## TiPdPt6 (C2/m)
r2SCAN results
mean distance between the platinum site and the 12 closest atoms: 2.780 Å

## Co2PdPt2 (C2/m)
PBEsol results
mean distance between the platinum site and the 12 closest atoms: 2.680 Å

## PtFe4Ni3 (C2)
r2SCAN results
mean distance between the platinum site and the 12 closest atoms: 2.593 Å

## PdPt₂ (C2/m, monoclinic)
r2SCAN results
mean distance between the platinum site and the 12 closest atoms: 2.779 Å

## Pt6Cu3AlIn2 (C2/m)
PBEsol results
mean distance between the platinum site and the 12 closest atoms: 2.753 Å

## Pt₇Li₃ (C2/m, monoclinic)
PBEsol results
mean distance between the platinum site and the 12 closest atoms: 2.704 Å

## FePt₃Pd₃ (Cm, monoclinic)
PBEsol results
mean distance between the platinum site and the 12 closest atoms: 2.739 Å

## Co₄Ni₃Pt (P2/m, monoclinic)
PBEsol results
mean distance between the platinum site and the 12 closest atoms: 2.539 Å

## MgRh₆Pt (C2/m, monoclinic)
PBEsol results
mean distance between the platinum site and the 12 closest atoms: 2.705 Å

## Mn₂Fe₂PtNi₃ (C2/m, monoclinic)
PBEsol results
mean distance between the platinum site and the 12 closest atoms: 2.543 Å

## V₂Co₃Pt (C2, monoclinic)
PBEsol results
mean distance between the platinum site and the 12 closest atoms: 2.562 Å